{"compound": "Cr5B3", "space_group": "I4/mcm, no. 140", "system": "B 1s, reference: ZrB2, in space group 191", "method": "DFT-r2SCAN", "binding energy from the Fermi level [eV]": 187.37, "binding energy shift [eV]": -0.53, "initial state part of the shift [eV]": -0.30, "screening part of the shift [eV]": -0.23}
{"compound": "cubic tantalum monocarbide", "system": "Ta 4f7/2", "method": "DFT-HSE06", "binding energy from the Fermi level [eV]": 23.44}
{"compound": "Zr4Fe2In5", "space_group": "P2/m, no. 10", "system": "Fe 2p, reference: LaFePO, in space group 129", "method": "DFT-r2SCAN", "binding energy from the Fermi level [eV]": 706.91, "binding energy shift [eV]": 0.11, "initial state part of the shift [eV]": -0.06, "screening part of the shift [eV]": 0.18}
{"compound": "LaAu4Si2", "space_group": "Cmmm", "system": "Au 4f core level, reference: gold, in space group 225", "method": "DFT-r2SCAN", "binding energy from the Fermi level [eV]": 84.70, "binding energy shift [eV]": 0.70, "initial state part of the shift [eV]": 0.70, "screening part of the shift [eV]": 0.00}
{"compound": "ScTa2Al4", "space_group": "I4/mmm", "system": "Ta 4f7/2 core level", "method": "DFT-HSE06", "binding energy from the Fermi level [eV]": 21.84}
{"compound": "NbCrGe", "space_group": "P-62m, no. 189", "system": "Ge 3d, reference: germanium, in space group 227", "method": "DFT-r2SCAN", "binding energy from the Fermi level [eV]": 28.38, "binding energy shift [eV]": -0.98, "initial state part of the shift [eV]": -0.72, "screening part of the shift [eV]": -0.26}
{"compound": "Co2MnGe", "space_group": "Fm-3m, no. 225", "system": "Co 2p, reference: CoTe2, in space group 164", "method": "DFT-r2SCAN", "binding energy from the Fermi level [eV]": 778.15, "binding energy shift [eV]": 0.09, "initial state part of the shift [eV]": 0.13, "screening part of the shift [eV]": -0.05}
{"compound": "copper germanium sulfide", "space_group": "Imm2, no. 44", "system": "Cu 2p, reference: copper, in space group 225", "method": "DFT-r2SCAN", "binding energy from the Fermi level [eV]": 932.74, "binding energy shift [eV]": 0.04, "initial state part of the shift [eV]": -0.77, "screening part of the shift [eV]": 0.81}
{"compound": "LaFeSi2", "space_group": "Cmcm, no. 63", "system": "Si 2p, reference: silicon, in space group 227", "method": "DFT-r2SCAN", "binding energy from the Fermi level [eV]": 98.57, "binding energy shift [eV]": -0.22, "initial state part of the shift [eV]": 0.18, "screening part of the shift [eV]": -0.39}
{"compound": "CuAu3", "space_group": "Pm-3m, no. 221", "system": "Cu 2p, reference: copper, in space group 225", "method": "DFT-r2SCAN", "binding energy from the Fermi level [eV]": 932.27, "binding energy shift [eV]": -0.43, "initial state part of the shift [eV]": -0.90, "screening part of the shift [eV]": 0.47}
{"compound": "palladium cobaltate delafossite", "system": "Pd 3d5/2", "method": "r²SCAN+U", "binding energy from the Fermi level [eV]": 336.13}
{"compound": "Pt5GaP", "space_group": "P4/mmm, no. 123", "system": "Pt 4f, reference: platinum, in space group 225", "method": "DFT-r2SCAN", "binding energy from the Fermi level [eV]": 71.97, "binding energy shift [eV]": 0.90, "initial state part of the shift [eV]": 0.27, "screening part of the shift [eV]": 0.63}
{"compound": "VO2(B)", "space_group": "C2/m", "system": "V 2p3/2 core level", "method": "r²SCAN+U", "binding energy from the Fermi level [eV]": 515.68}
{"compound": "CrB-type ScSi", "space_group": "Cmcm", "system": "Sc 2p core level, reference: scandium, in space group 194", "method": "DFT-r2SCAN", "binding energy from the Fermi level [eV]": 398.36, "binding energy shift [eV]": 0.06, "initial state part of the shift [eV]": -0.15, "screening part of the shift [eV]": 0.20}
{"compound": "Hf5Ga2C3", "space_group": "R-3m, no. 166", "system": "C 1s, reference: graphite, in space group 194", "method": "DFT-r2SCAN", "binding energy from the Fermi level [eV]": 281.87, "binding energy shift [eV]": -2.53, "initial state part of the shift [eV]": -1.43, "screening part of the shift [eV]": -1.10}
{"compound": "ε-tantalum mononitride", "space_group": "P-62m, no. 189", "system": "Ta 4f, reference: tantalum, in space group 229", "method": "DFT-r2SCAN", "binding energy from the Fermi level [eV]": 24.19, "binding energy shift [eV]": 2.59, "initial state part of the shift [eV]": 2.27, "screening part of the shift [eV]": 0.32}
{"compound": "α-molybdenum monoboride", "system": "Mo 3d5/2", "method": "DFT-HSE06", "binding energy from the Fermi level [eV]": 227.23}
{"compound": "NiRhP", "space_group": "P4/nmm, no. 129", "system": "P 2p, reference: CoP, in space group 62", "method": "DFT-r2SCAN", "binding energy from the Fermi level [eV]": 129.94, "binding energy shift [eV]": 0.44, "initial state part of the shift [eV]": 0.16, "screening part of the shift [eV]": 0.28}
{"compound": "SrIrIn2", "space_group": "Cmcm, no. 63", "system": "In 3d, reference: indium, in space group 139", "method": "DFT-r2SCAN", "binding energy from the Fermi level [eV]": 443.44, "binding energy shift [eV]": -0.46, "initial state part of the shift [eV]": -0.45, "screening part of the shift [eV]": -0.01}
{"compound": "CoNi7Si8", "space_group": "P-1, no. 2", "system": "Co 2p, reference: CoTe2, in space group 164", "method": "DFT-r2SCAN", "binding energy from the Fermi level [eV]": 778.55, "binding energy shift [eV]": 0.49, "initial state part of the shift [eV]": 0.50, "screening part of the shift [eV]": -0.01}
{"compound": "L12 Cu3Au", "space_group": "Pm-3m", "system": "Au 4f core level, reference: gold, in space group 225", "method": "DFT-r2SCAN", "binding energy from the Fermi level [eV]": 84.61, "binding energy shift [eV]": 0.61, "initial state part of the shift [eV]": 0.71, "screening part of the shift [eV]": -0.10}
{"compound": "Pd2B", "space_group": "Pnnm, no. 58", "system": "Pd 3d, reference: palladium, in space group 225", "method": "DFT-r2SCAN", "binding energy from the Fermi level [eV]": 336.81, "binding energy shift [eV]": 1.73, "initial state part of the shift [eV]": 1.05, "screening part of the shift [eV]": 0.68}
{"compound": "Nb3B4", "space_group": "Immm, no. 71", "system": "B 1s, reference: ZrB2, in space group 191", "method": "DFT-r2SCAN", "binding energy from the Fermi level [eV]": 188.22, "binding energy shift [eV]": 0.32, "initial state part of the shift [eV]": 0.46, "screening part of the shift [eV]": -0.14}
{"compound": "Y2B3C2", "space_group": "Cmmm, no. 65", "system": "Y 3d5/2", "method": "DFT-HSE06", "binding energy from the Fermi level [eV]": 154.43}